DFT results

According to HSE06, an O vacancy near the interface of amorphous La2O3 on amorphous SiO2 (6.1 Å into the amorphous La2O3 from interface 1) (remark: one site in one model; shallow levels aren't counted; a nearby site is lower; a lower state of another sort isn't counted; includes a wider rearrangement of the stack; a lower structure may be missing) has a lowest-formation-energy charge state with the Fermi level at the valence band edge of amorphous La$_{2}$O$_{3}$ of 2 e and a stable charge state at the CBM of amorphous La$_{2}$O$_{3}$ of -1 e.